With rev-vdW-DF2//r²SCAN+rVV10, we obtain for the etch step (*O)2Si(CH3)2 + HF(g) + HF(g) → (*O)2SiF(CH3) + CH4(g) + HF(g) (HF replacing CH3, with a second HF as the proton's relay) on amorphous SiO2 surface bearing 4.1 Si-CH3 groups per square nanometer (central Si with r(Si–O) = 1.64, 1.65 Å and r(Si–C) = 1.84, 1.85 Å before reaction, scissile bond 1.85 Å, A_cell = 1.45 nm²) (remark: not checked against measurements; a better way to the gas may need less; may include the release of crowding strain; one patch of a glass that a learned potential made; one site of one small amorphous model) an energy required to desorb both gaseous products of 0.50 eV. With RPBE//r²SCAN+rVV10, we obtain for the etch step *Hf + *NH2 + HF(g) + H2O(g) → *Hf-F + H2O(g) + NH3(g) (HF turning NH2 into NH3, with H2O as the proton's relay) on aminated monoclinic HfO2 (001), bearing 3.8 bridging NH2 per nm² and 3.8 bridging OH per nm² (1.06 nm² slab cell) (remark: not checked against measurements; a better way to the gas may need less; the surface is metastable, as it has a lower form) an E_des of both gaseous products of 0.57 eV.